## amorphous hydrogenated silicon carbonitride (a-SiCN:H) containing 39 at.% hydrogen (Si36N22C28H54 model), reaction Si-H + H2S → Si-SH + H2 of one molecule with one Si-H bond, at one 1.49 Å bond picked as typical, with the attacked Si bonded to H at 1.49, N at 1.74, N at 1.75 and C at 1.88 Å, and the leaving H to 1 Si
r²SCAN on r²SCAN+rVV10 geometries results
remark: not checked against measurements; the glass is a bond-switching model
E(pre-reaction complex) − E(empty glass) − E(free molecule): 0.09 eV

## low-k organosilicate glass (SiCOH) with a 2:3 CH3:Si ratio (Si27C18O45H54 supercell), reaction Si-CH3 + CH3OH → Si-OCH3 + CH4 of one molecule with one Si-CH3 bond, at one 1.84 Å bond picked for a low transition state and for a low product, with the attacked Si bonded to 3 O and 1 C, and the leaving C to 3 H and 1 Si at angles of 109°, 112° and 112° to the bond
PBE0-D3(BJ) on r²SCAN+rVV10 geometries results
remark: not checked against measurements; the glass is a bond-switching model
E(pre-reaction complex) − E(empty glass) − E(free molecule): -0.58 eV